Calculated properties

Task: estimate the PBEsol result for a (11-20) thin film of PtY2Te (thickness ≈ 10 Å, indices referred to the ordered cell, Ir substituted for the outermost Pt).
Answer: computed band gap Eg 0.0 eV

Task: estimate the HISS result for a (100) thin film of AlPt2 (approximately 11 Å thick).
Answer: computed band gap Eg 0.0 eV

Task: estimate the PBEsol result for Hf2N2O (P21/m).
Answer: computed band gap Eg 1.1 eV

Task: estimate the optB86b-vdW result for MoMn2Ga (Fm-3m) (remark: doubtful).
Answer: computed band gap Eg 0.0 eV

Q: What does TASK give for Al6N5P (R3)?
A: The computed band gap Eg is 4.3 eV.

Task: estimate the r2SCAN result for a (10-10) slab of Sn2Al3CoY3 (P-62m, hexagonal) (slab thickness = 18.6 Å).
Answer: computed band gap Eg 0.0 eV

Q: What does LDA give for a (1 0 0) slab of CuCsF3 (P4/mbm, tetragonal) (slab thickness = 12.9 Å)?
A: The computed band gap Eg is 0.0 eV.

Task: estimate the HSE12s result for a (1 0 1) slab of In3HfSc2 (P4/mmm, tetragonal) (slab thickness = 9.2 Å).
Answer: computed band gap Eg 0.0 eV